compound; symmetry; system; theory; remark; surface energy [J/m²]
LaDyO3; Pnma; (110) surface; r²SCAN; -; 1.3
hexagonal Hf3PbC2(0001) slab; P63/mmc, hexagonal; -; r²SCAN; -; 1.5
tetragonal Tl4TiO4(120) slab; I-4, tetragonal; -; r2SCAN+rVV10; -; 0.3
orthorhombic MgPd2As(201) slab; Pnma, orthorhombic; -; r²SCAN; -; 0.9
palmierite-type Ba3Nb2O8(01-15) slab; -; -; PBEsol; -; 0.6
hexagonal TaW3C4(10-10) slab; P-6m2, hexagonal; -; r²SCAN; -; 3.5
inverse spinel magnesium orthotitanate(110) slab; Imma, orthorhombic; -; PBEsol; -; 1.0
monoclinic NiCu16ZnGe6(10-1) slab; Pm, monoclinic; spin polarization neglected; r²SCAN; -; 1.1
orthorhombic Cr2VMo2O12(011) slab; Pbcn, orthorhombic; -; r²SCAN; -; 0.6
trigonal BaMg2Bi2(01-12) slab; P-3m1, trigonal; -; r²SCAN; -; 0.5
Zn3Al5Re4O11N5; R3m; (10-14) surface; r²SCAN; -; 1.7
orthorhombic Ti9Nb9Zn17Ga37(100) slab; Immm, orthorhombic; -; r²SCAN; -; 1.3
tetragonal W2Fe2GaSb(213) slab; I-42d, tetragonal; spin polarization neglected; r2SCAN+rVV10; may be polar; 2.8
monoclinic Cd2Sn2Sb3As(111) slab; C2, monoclinic; -; r2SCAN+rVV10; -; 0.5
trigonal BiGeBO5(10-11) slab; P31, trigonal; -; r²SCAN; -; 0.7
ThTiN2; Pnma; (101) surface; r²SCAN; -; 1.9
triclinic Sr9Bi2Te6(010) slab; P-1, triclinic; -; r2SCAN+rVV10; -; 0.7
KBa2VO5; I4/mcm; (101) surface; r²SCAN; -; 0.6
tetragonal KLi2VS4(100) slab; I-42m, tetragonal; -; r²SCAN; -; 0.2
monoclinic GeSiSe3(20-1) slab; C2/m, monoclinic; -; r2SCAN+D4; -; 0.3
monoclinic AlVO(PO4); C2/c, monoclinic; (20-1)-oriented surface; r²SCAN; -; 1.2
KPtGa4Ge2; P4/mmm; (103) surface; r2SCAN+rVV10; -; 0.8
tetragonal MnNi2Pt3(001) slab; P4/mmm, tetragonal; -; r²SCAN; -; 2.2
NdAlO3; I4/mcm; (211) surface; r²SCAN; -; 1.8